TlPuO(AsO₄) in C2/c, #15 by DFT-r2SCAN → hole effective density of states (Nv) at 300 K 8.6e+20 cm^-3, ΔE to next VB (same spin) 0.20 eV, depth of the opposite-spin valence-band top below the VBM 1.03 eV
KGeVTe₃ in P2₁/m, #11 by r²SCAN+rVV10 → hole effective density of states (Nv) at 300 K 4.2e+19 cm^-3, ΔE to next VB (same spin) 0.30 eV, depth of the opposite-spin valence-band top below the VBM 0.02 eV
InUCl₄ in C2/c, #15 by r²SCAN+U → hole effective density of states (Nv) at 300 K 3.2e+20 cm^-3, ΔE to next VB (same spin) 0.00 eV, depth of the opposite-spin valence-band top below the VBM 1.58 eV
Cs2CdCrBr6 in I4/mmm by r²SCAN+U+rVV10 → hole effective density of states (Nv) at 300 K 4.6e+19 cm^-3, ΔE to next VB (same spin) 1.07 eV, depth of the opposite-spin valence-band top below the VBM 1.43 eV
CePuO4 in R-3m by DFT-r2SCAN → hole effective density of states (Nv) at 300 K 1.8e+20 cm^-3, ΔE to next VB (same spin) 0.28 eV, depth of the opposite-spin valence-band top below the VBM 1.45 eV
Na3Ca2AmO6 in C2/m by DFT-r2SCAN → hole effective density of states (Nv) at 300 K 1e+21 cm^-3, ΔE to next VB (same spin) 0.00 eV, depth of the opposite-spin valence-band top below the VBM 1.01 eV
KLiMoCl6 in Cc by r²SCAN+U+rVV10 → hole effective density of states (Nv) at 300 K 2e+20 cm^-3, ΔE to next VB (same spin) 0.00 eV, depth of the opposite-spin valence-band top below the VBM 0.72 eV
KCoAu₃(CN)₆ in P312, #149 by DFT-r2SCAN → hole effective density of states (Nv) at 300 K 1.7e+20 cm^-3, ΔE to next VB (same spin) 0.00 eV, depth of the opposite-spin valence-band top below the VBM 0.14 eV
PaPuCl₅ in P2₁/m, #11 by r²SCAN+rVV10 → hole effective density of states (Nv) at 300 K 2.9e+20 cm^-3, ΔE to next VB (same spin) 0.00 eV
CuCdCl₄·4H₂O in P1̄, #2 by r²SCAN+rVV10 → hole effective density of states (Nv) at 300 K 3.7e+20 cm^-3, ΔE to next VB (same spin) 0.16 eV
C12H8Cl2N4Ni in P21/c by r²SCAN+rVV10 → hole effective density of states (Nv) at 300 K 3e+20 cm^-3, ΔE to next VB (same spin) 0.00 eV, depth of the opposite-spin valence-band top below the VBM 0.37 eV
Tl₄Pu₃TiS₈ in R3̄m, #166 by r²SCAN+rVV10 → hole effective density of states (Nv) at 300 K 6.6e+20 cm^-3, ΔE to next VB (same spin) 0.00 eV, depth of the opposite-spin valence-band top below the VBM 0.97 eV
C₈H₂₄N₆NiO₄ in P1̄, #2 by r²SCAN+rVV10 → hole effective density of states (Nv) at 300 K 2e+20 cm^-3, ΔE to next VB (same spin) 0.22 eV, depth of the opposite-spin valence-band top below the VBM 1.26 eV
Pb₂VOF₆ in C2/c, #15 by r²SCAN+U → hole effective density of states (Nv) at 300 K 5.4e+20 cm^-3, ΔE to next VB (same spin) 0.00 eV, depth of the opposite-spin valence-band top below the VBM 1.63 eV
Na₆NiF₈ in Fm3̄m, #225 by r²SCAN+U → hole effective density of states (Nv) at 300 K 4.7e+21 cm^-3, ΔE to next VB (same spin) 0.00 eV, depth of the opposite-spin valence-band top below the VBM 0.01 eV
Na₄Y₃NpS₈ in R3̄m, #166 by DFT-r2SCAN → hole effective density of states (Nv) at 300 K 2e+20 cm^-3, ΔE to next VB (same spin) 0.00 eV, depth of the opposite-spin valence-band top below the VBM 1.78 eV
PuHCl₆ in C2/c, #15 by r²SCAN+rVV10 → hole effective density of states (Nv) at 300 K 5.9e+20 cm^-3, ΔE to next VB (same spin) 0.00 eV, depth of the opposite-spin valence-band top below the VBM 0.20 eV
VPO₄·2H₂O in P2₁/c, #14 by r²SCAN+U → hole effective density of states (Nv) at 300 K 2.7e+20 cm^-3, ΔE to next VB (same spin) 0.00 eV, depth of the opposite-spin valence-band top below the VBM 1.92 eV
Cs₂CeHoSe₄ in P3̄m1, #164 by r²SCAN+rVV10 → hole effective density of states (Nv) at 300 K 1.1e+21 cm^-3, ΔE to next VB (same spin) 1.59 eV, depth of the opposite-spin valence-band top below the VBM 1.53 eV
InTiF₄ in C2/c, #15 by r²SCAN+U → hole effective density of states (Nv) at 300 K 1.8e+20 cm^-3, ΔE to next VB (same spin) 0.42 eV, depth of the opposite-spin valence-band top below the VBM 0.78 eV
Cu₂NiV₃(PO₄)₆ in P1, #1 by r²SCAN+U → hole effective density of states (Nv) at 300 K 1e+21 cm^-3, ΔE to next VB (same spin) 0.24 eV, depth of the opposite-spin valence-band top below the VBM 0.55 eV
NbCoRuSn in F4̄3m, #216 by DFT-r2SCAN → hole effective density of states (Nv) at 300 K 4.1e+20 cm^-3, ΔE to next VB (same spin) 0.00 eV, depth of the opposite-spin valence-band top below the VBM 0.14 eV
K₃OsO₄(OH)₂ in P2₁/m, #11 by DFT-r2SCAN → hole effective density of states (Nv) at 300 K 5.1e+20 cm^-3, ΔE to next VB (same spin) 0.00 eV, depth of the opposite-spin valence-band top below the VBM 1.38 eV
SrV₄O₁₀ in P1̄, #2 by r²SCAN+U → hole effective density of states (Nv) at 300 K 4.2e+20 cm^-3, ΔE to next VB (same spin) 0.00 eV, depth of the opposite-spin valence-band top below the VBM 1.89 eV